First-principles data

- monoclinic Sn2HfRuO6 [No. 12]: SevenNet-l3i5 (machine-learned potential) formation enthalpy -1.7 eV/atom
- Bi2Te3, sheet, -1% biaxial strain in its plane: PET-OMat-S+D3(BJ) (machine-learned potential) total energy per atom referenced to zero strain 1.237 meV atom⁻¹, average in-plane stress σ2D (+ tensile, − compressive) -0.613 N/m
- rhombohedral Sc2PtPdBi2 [No. 160]: DFT (PBE) (remark: without LO-TO splitting) highest Γ-point phonon frequency 225 cm⁻¹
- orthorhombic SnGeSi6 [No. 38], uniaxial strain ε = +0.8% along [010]: GFN1-xTB (tight binding) calculated E_gap 0.0 eV
- tetragonal ScP2S4I [No. 123]: PET-MAD-S 1.6 (machine-learned potential) volume 25 Å³ per atom
- orthorhombic Sn2CGe [No. 31], pressurized to 2 GPa: DFT (PBEsol) near-Fermi-level density of states (DOS, window half-width ≈ 0.2 eV) 0.090 states/eV per atom
- monoclinic NaLi7O4 [No. 8], (010)-plane biaxial strain: +0.5%: DFT (PBE) volume 10 Å³ per atom
- tetragonal SiGa [No. 119]: DFT-LDA formation enthalpy 0.2 eV/atom
- Ag2In [Cm], +2.4% biaxial strain in the (001) plane: DFT-LDA (remark: doubtful) volume 18 Å³ per atom
- tetragonal PbCdI4 [No. 123]: TPSS (remark: doubtful: the gap is so narrow that the bands may be inverted) direction-averaged hole mass mh (harmonic mean) 1.012 m₀
- Ta2NbPS10 [Pmm2], at 1.5 GPa: DFT (PBEsol) (remark: doubtful: the cells may differ in a second way, such as a distortion that only some of them made, so their differences needn't come from the stated change) near-Fermi-level density of states (DOS, window half-width ≈ 0.4 eV) 0.402 states/eV per atom
- monoclinic GeSi9C2 [No. 8], (010)-plane biaxial strain: -3%: DFT (PBEsol) volume 16 Å³ per atom
- trigonal Ba2HfSnTe6 [No. 164], pressurized to 3 GPa: DFT (PBE) lattice parameter a 7.644 Å, c lattice constant 6.451 Å, crystallographic density Dx 6.804 g/cc, average nearest-neighbor distance ⟨dNN⟩ 3.070 Å, mean bond length between the Sn site and its 8 nearest neighbours 2.999 Å
- VNbS4, sheet, uniaxially strained by -1% along a shortest lattice vector: DFT-LDA (remark: doubtful) workfunction 6.1 eV
- rhombohedral In3GaO6 [No. 146], [0001]–[11-20] shear strain: +1.2%: SevenNet-0+D3(BJ) (machine-learned potential) total energy per atom referenced to zero strain 0.303 meV atom⁻¹, shearing stress (τ) 0.661 GPa
- VSe2, sheet, uniaxially strained by -1% along a shortest lattice vector: optB88-vdW (remark: not the ground state; doubtful) total magnetic moment per atom 0.1 μB per atom
- rhombohedral TiNb [No. 166], pressurized to 10 GPa: DFT (PBE) volumetric strain -6.334 %
- monoclinic H4CoO2BrCl [No. 8], AFM, alternating (110) planes: HSE06 hybrid DFT total magnetic moment per atom 0.0 μB per atom
- orthorhombic BaSrZr2O6 [No. 38], (001)-plane biaxial strain: +4.5%: DFT (PBEsol) (remark: doubtful) direction-averaged hole mass mh (harmonic mean) 1.270 m₀
- rhombohedral Sc2BiAlO6 [No. 146], uniaxial strain ε = -2% along [0001]: WC total energy per atom referenced to zero strain 2.424 meV atom⁻¹, uniaxial stress (+ tensile, − compressive) -3.274 GPa
- tetragonal YNbO4 [No. 115]: SCAN formation enthalpy -3.2 eV/atom
- tetragonal HfZrO4 [No. 115], (110)-plane biaxial strain: -0.8%: DFT (PBEsol) volume 11 Å³ per atom
- In6N2As3Sb [P3m1], -3% uniaxial strain along [11-20]: PET-OMat-S (machine-learned potential) volume 26 Å³ per atom
- YAP (YAlO3): DFT (PBEsol) conduction-band effective mass 1.52 m₀